First-principles data

| crystal | system | functional | remark | transition level below conduction band (+1/0) [eV] | transition level below conduction band (0/-1) [eV] | transition level above valence band (+1/0) [eV] | transition level above valence band (0/-1) [eV] |
|---|---|---|---|---|---|---|---|
| one N atom replacing one O atom in a-InGaZnO4 | mean across sites | DD-PBE0 | a learned potential made the glass; not checked against measurements, and a related check on crystals missed; a single hole may be bound too weakly | 1.44 | 1.22 | 1.99 | 2.22 |